Simulation summary

We ran the Bethe-Salpeter equation for an X-ray absorption spectrum (on r2SCAN's bands) on potassium phosphide in P6_3/mmc, No. 194 (element: P) and found that its cross-section at the first peak of the P K edge by the Bethe-Salpeter equation is 0.190 Mb.